DFT results

Task: estimate the r2SCAN+rVV10 with HSE06 band edges result for Rh(001) on Ga2O3(11−20) (corundum structure).
Answer: electron barrier 1.15 eV

Q: What does r2SCAN with HSE06 band edges give for FeNi on SiGe(110) (remark: this method failed its lab check)?
A: The electron barrier is 0.82 eV and the hole barrier is 0.21 eV.